Computed values

[CHGNet 0.3.0 (machine-learned potential)] ZnNi2Mn (space group Fm-3m, #225), (110) surface, 8.0 Å thick film: surface energy = 1.03 J/m²
[GGA-PBEsol] NiBaSi, (001)-oriented slab, thickness ≈ 8 Å, indices referred to the ordered cell, Ga substituted for the outermost Si: calculated band gap = 0.00 eV
[HSE] Ag4TeO4S (space group P213, #198), Sn replacing Ag (3-fold site), 1 out of 16: calculated widest gap near the Fermi level = 1.733 eV, calculated gap between filled and empty levels = 0.000 eV
[WC] VTiO3 (space group P1, #1), Pt replacing Ti (site 3 of 4), 1 out of 8 (remark: not the ground state): density of states within about 0.4 eV of the Fermi level = 0.530 states/eV per atom, spin polarisation near the Fermi level = 43.63 %, net spin moment of the cell = 17.11 μB, largest spin moment on one atom = 2.067 μB
[HSE] W2ZnLa2Ba2O12 (space group R-3, #148), neutral interstitial La, relative to the pure elements, supercell of 38 atoms (remark: doubtful: it includes the strain energy of another functional's geometry): formation energy = 2.39 eV
[mBEEF] Pt4HfSe10 (space group P-3m1, #164), neutral vacancy on the Se sublattice (site 2 of 5), relative to the pure elements, supercell of 45 atoms (remark: doubtful: it includes the strain energy of another functional's geometry): formation energy = 1.64 eV
[r2SCAN+D3(BJ)-ATM] K5RbP2 (space group P3m1, #156): electron effective mass = 0.19 electron masses
[GGA-PBEsol] AlCo4Nb (space group F-43m, #216), Zn replacing Al, 1 out of 4: substitution energy = 0.70 eV
[PBEsol+SOC] Ir2Co2NiAl5, (110) film, about 8 Å thick ({101} on the underlying tetragonal axes), with Ag for the outermost Al: work function = 4.49 eV
[AM05] NiPtMo6 (space group P4/mmm, #123), neutral vacancy on the Ni sublattice, relative to the pure elements, supercell of 32 atoms (remark: doubtful: it includes the strain energy of another functional's geometry): formation energy = 3.29 eV
[HSE] AlGaPAs (space group Pmm2, #25), neutral antisite Al on the P sublattice, relative to the pure elements, supercell of 32 atoms (remark: doubtful: it includes the strain energy of another functional's geometry): formation energy = 4.04 eV
[r2SCAN+SOC] Pd3CuGa2 (space group P4/mmm), (110) surface, 8.9 Å film (remark: doubtful: it includes the strain energy of another functional's geometry): surface energy = 1.04 J/m²
[rVV10] MoTa4, (001)-oriented slab, approx. thickness: 8 Å, orientation: {100} (parent cubic basis), substitution: Zr for outermost Ta: density of states within about 0.2 eV of the Fermi level = 1.177 states/eV per atom, spin polarisation near the Fermi level = 0.06 %, largest spin moment on one atom = 0.059 μB
[r2SCAN+SOC] MnMg2I3Br3 (space group P1, #1) (remark: doubtful): electron effective mass = 1.71 electron masses
[r²SCAN] Cd2RbCsP2 (space group P-3m1, #164), neutral antisite Cd on the P sublattice, 24-atom simulation cell (remark: doubtful: the moment doesn't fit the electron count, so bands are partly filled on this k-mesh): calculated gap between filled and empty levels = 0.000 eV
[r²SCAN] CrCoMgS4 (space group Imma, #74): largest spin moment on one atom = 2.853 μB